According to HSEsol, a complex of F at the O position and Lu at the Hf position in baddeleyite-type HfO₂ (ground-state structure at each charge state q) (remark: the supercell may bias an open shell's anisotropy; not checked against measurements) has a lowest principal value of the elastic dipole (positive if it expands the crystal) (charge +1, Fermi level at the valence band top) of 2.0 eV, a middle principal value of the elastic dipole (positive if it expands the crystal) (charge +1, Fermi level at the valence band top) of 6.4 eV and a highest principal value of the elastic dipole (positive if it expands the crystal) (charge +1, Fermi level at the valence band top) of 7.1 eV.